- LiNaMoS4 (space group I-4): DFT (r2SCAN) heat of formation -0.9 eV atom⁻¹
- PtPdMg$_2$Sr$_2$Si$_4$ (space group C222, no. 21): DFT (r2SCAN) heat of formation -0.6 eV atom⁻¹
- TaHf$_3$P (space group Pm$\bar{3}$m, no. 221): DFT (r2SCAN) (remark: without LO-TO splitting) highest Γ-point phonon frequency 523 cm⁻¹
- TiZrSe$_4$ (space group P2/m, no. 10), +1.5% biaxial strain in the (100) plane: rVV10 length of lattice vector a 6.040 Å, lattice parameter b 3.763 Å, lattice parameter c 6.522 Å, calculated density 5.097 g/cm³, ⟨d$_{NN}$⟩ 2.637 Å, minimum first-shell distance around Zr 2.715 Å
- FeLa$_2$KO$_6$ (space group R$\bar{3}$, no. 148): MACE-MPA-0 (machine-learned potential) mean atomic volume 15 Å3/atom
- RuPdSrGe$_2$ (space group I$\bar{4}$m2, no. 119), on the lattice of SrNiRuGe2: DFT (PBEsol) product of resistivity and electron mean free path along the c direction 15.02 10⁻¹⁶ Ω m²
- Rb$_4$SSe (space group P4/mmm, no. 123): r²SCAN+D4 heat of formation -1.2 eV atom⁻¹
- Ni2PdS4 (space group Cmmm): hybrid DFT (HSE06) lowest optical phonon frequency at Γ (imaginary shown as negative) -240.6 cm⁻¹
- In$_2$GaZnAu$_4$La$_2$ (space group C222, no. 21): hybrid DFT (HSE06) calculated bandgap energy 0.0 eV
- NaLiSrBr4 (space group Cm, #8), at 1 GPa: PET-OMAD-S (machine-learned potential) mean atomic volume 28 Å3/atom
- C16 Zr2Ni (space group I4/mcm), +2.25% uniaxial strain along [110], other dimensions held: DFT (r2SCAN) ⟨d$_{NN}$⟩ 2.723 Å, minimum first-shell distance around Zr 2.759 Å, maximum first-shell bond length around zirconium 3.495 Å
- Zr2MoCu (space group P4/mmm): MS-PBEl electronic density of states near the Fermi level (within about 0.2 eV) 0.874 states/eV per atom, mean Fermi velocity ⟨v$_F$⟩ 3.695 10⁵ m/s